According to ωB97M-V//ωB97X-D3(BJ), gaseous NiFCl (name: chlorofluoronickel) (remark: a ground state's spin is unsure) has a change in the cation's energy on relaxing from the neutral's geometry of -0.07 eV.
At the DFT-r2SCAN level, BiRe₂O₆ (space group C2/c) (r²SCAN geometry, b < c < a setting) shows a product ρλ of resistivity and mean free path (constant mean free path, from the conductivity's mean over directions) of 29.9 ×10⁻¹⁶ Ω m².
According to scalar-relativistic MP2, a free pair of neutral fluorine and aluminum atoms (lowest state found, referenced to the free atoms) (remark: not checked against measurements) has an interaction energy (0.35 Å apart) of 815.5 eV, an interaction energy (0.4 Å apart) of 573.7 eV, an interaction energy (0.45 Å apart) of 415.1 eV, an interaction energy (0.5 Å apart) of 309.0 eV, an interaction energy (0.6 Å apart) of 185.9 eV and an interaction energy (0.7 Å apart) of 122.7 eV.
At the DFT-r2SCAN level, a Zn atom (bonded to 3 O; 3.97 Å from the defect) at an O vacancy (charge +2; the missing O was bonded to 1 Ga and 3 Zn; nearest metals Ga at 2.5 Å, Zn at 2.6 Å, Zn at 2.7 Å, Zn at 2.8 Å and Ga at 3.6 Å) in amorphous oxide of Ga and Zn in the atomic ratio 1:1 (remark: such values missed their lab check; a learned potential made the glass; includes a lasting rearrangement of the glass) shows a quadrupole coupling C_Q of ⁶⁷Zn of 53.8 MHz and a field-gradient asymmetry η of 0.38.
At the transition-state theory on rev-vdW-DF2//r2SCAN+rVV10 (no better than guessing on published processes) level, the initial uptake of isopropoxodimethylaluminium with no inhibitor on bare Cu(111) versus amorphous Si3N4 with 4.3 NH2 and 4.3 NH per nm² (precursor at 10 Pa) (remark: this method missed its lab check on sticking probabilities; first steps on ideal surfaces, not a film's selectivity; one patch of a glass that a learned potential made; the limits are for a further step that takes 1 s or no time; the slab has a lower form; this approach missed its lab check on selectivity; uptake on Cu(111) may be too high) shows a lower limit of log10 of the uptake rate on Cu(111) over that on Si3N4 (250 °C) of -1.3, a lower limit of log10 of the uptake rate on Cu(111) over that on Si3N4 (350 °C) of -1.9, a upper limit of log10 of the uptake rate on Cu(111) over that on Si3N4 (250 °C) of 0.0 and a upper limit of log10 of the uptake rate on Cu(111) over that on Si3N4 (350 °C) of -0.4.
At the DFT-r2SCAN level, HfO₂, tetragonal, S.G. P42/nmc, cation sites 12.5% Lu and 12.5% Nb (σ = 0, single SQS configuration, Hf₂₄Lu₄Nb₄O₆₄) (remark: the same calculation in r2SCAN+rVV10 missed its lab check) shows an energy relative to the polar Pca21 phase of 26.0 meV per formula unit.
At the PBEsol on HSE06 geometries level, Li substituting for Zn in InGaZnO₄ (space group P2/m) (Ga and Zn ordered in rows, charge +1, spin 1, about C1 symmetry, nucleus: O with 1 Ga at 1.91 Å, 1 Li at 1.97 Å and 1 Zn at 2.03 Å, with the most spin, mean of 2 alike) shows an isotropic ¹⁷O hyperfine coupling a of -10.3 MHz, an axial ¹⁷O hyperfine coupling b (A∥ = a + 2b) of -35.8 MHz, a quadrupole coupling eQVzz/h of ¹⁷O of -5.41 MHz and a net spin on the atom (in its Voronoi cell) of 0.485 electrons.
According to LAK on r2SCAN geometries, an O atom (bonded to 4 In; 3.12 Å from the defect) at an O vacancy (charge +2; the missing O was bonded to 3 In; nearest metals In at 2.4 Å, In at 2.6 Å, In at 2.8 Å, In at 3.8 Å and In at 3.9 Å) in glassy In₂O₃ (remark: such values missed their lab check; a learned potential made the glass) has a quadrupole coupling C_Q of ¹⁷O of -3.51 MHz.
According to optB88-vdW//rev-vdW-DF2, the elementary step CH₃CHCH₂* → CH₃CCH₂* + H* on β-Mo₂N(001) (Mo/N termination) (remark: not checked against measurements) has a reaction energy (each species adsorbed separately) of -0.07 eV.
According to PBEsol ΔSCF on r2SCAN+rVV10 geometries, a surface Rh atom (bonded to 9 Rh, and to N and Ta of the adsorbate; 0.3 Å above the adsorbate-free surface's top heavy atom) beside intact adsorbed Ta(NMe2)5 on pristine Rh(111) (adsorbate coverage of 1.01 per nm²) (remark: its lab check passed, but had no case like this; at best metastable, as a reacted form is lower) has a core-level Rh 3d5/2 binding energy (from the Fermi level, calibrated to one measured line) of 307.19 eV and a core-level Rh 3d5/2 binding-energy shift (relative to the substrate's own line) of -0.02 eV.
At the rev-vdW-DF2 level, an adlayer of NH on Si-terminated C49-TiSi2(021) (axes a < c < b) (1.36 nm² cell) (remark: the surface itself rearranges; lies above a mixture of thinner and denser layers in rev-vdW-DF2) shows a work function (9.6 per nm²) of 3.37 eV, a mean Bader charge per adsorbate (9.6 per nm²) of -1.41 e, a work function (11.1 per nm²) of 3.17 eV and a mean Bader charge per adsorbate (11.1 per nm²) of -1.43 e.
At the HSE06 + Boltzmann transport with a constant relaxation time level, NbNiAs (space group Pnma) (r2SCAN structure, axes b < a < c) (remark: the same calculation in r2SCAN missed its lab check on Hall coefficients for a constant mean free path) shows an ordinary weak-field Hall coefficient at 295 K (negative if electron-like) (field along a) of 21.3 ×10⁻¹⁰ m³/C, an ordinary weak-field Hall coefficient at 295 K (negative if electron-like) (field along b) of 38.3 ×10⁻¹⁰ m³/C, an ordinary weak-field Hall coefficient at 295 K (negative if electron-like) (field along c) of -34.6 ×10⁻¹⁰ m³/C and an ordinary weak-field Hall coefficient at 295 K (negative if electron-like) (averaged over directions) of 8.31 ×10⁻¹⁰ m³/C.
According to DFT-HSE06, an Al atom (bonded to 3 O at 1.79 to 1.88 Å and 1 Al at 2.60 Å; 1.5 Å from the defect's centre; 4.3 Å into the amorphous Al2O3 from the interface) at an O vacancy (charge -2; 4.4 Å into the amorphous Al2O3 from the interface) in a stack of amorphous Al2O3 on amorphous SiO2 (remark: one small model of the interface; includes a wider rearrangement of the stack) has an intrinsic-atomic-orbital (IAO) charge of Al (ground state) of 0.88 e.
According to PBE0-D3(BJ)//ωB97X-D3(BJ), the unimolecular decomposition of S(O)H₂(g) to H₂S(g) and O(g) (remark: not checked against measurements) has a bond dissociation energy at 0 K of 2.79 eV.
At the DFT-HSE06 level, W substituting for Ti in rutile TiO₂ (charge +1, spin 1/2, about D2h symmetry, nucleus: O with 2 Ti at 1.96 to 2.00 Å and 1 W at 1.98 Å, 1.98 Å from the atom with the most spin, mean of 4 alike) (remark: the sign means little, as η is near 1) shows a quadrupole coupling eQVzz/h of ¹⁷O of -1.72 MHz and a field-gradient asymmetry η of 0.93.
According to transition-state theory on HSE06-D3(BJ)//r2SCAN+rVV10, the reaction Mo(C6H6)* + H2 → Mo(H2)* + C6H6 (with the co-reactant's H-H bond parted) on amorphous Si3N4 with 4.3 NH2 and 4.3 NH per nm², carrying the product of Mo(C6H6)2 → Mo(C6H6)* + C6H6 (cell footprint 1.16 nm², gas pressure set to 10 Pa) (remark: not checked against measurements; a higher saddle may lie on the way; a lower path may exist; a structure isn't fully relaxed; includes a rearrangement of the surface; its edge-sharing tetrahedra may be unusually reactive; its electronic state is in doubt; one patch of a glass that a learned potential made; the adsorbed molecule has a nearly broken bond; the adsorbed product is no minimum; the precursor's own reaction is doubtful; the products lie above the transition state; the saddle may be that of another motion; the slab has a lower form; with estimated vibrations) has a log10 of the net rate per site in s⁻¹, ignoring competing reactions (150 °C) of -21.8, a log10 of the net rate per site in s⁻¹, ignoring competing reactions (250 °C) of -17.1, a log10 of the net rate per site in s⁻¹, ignoring competing reactions (350 °C) of -14.0 and a log10 of the net rate per site in s⁻¹, ignoring competing reactions (450 °C) of -11.8.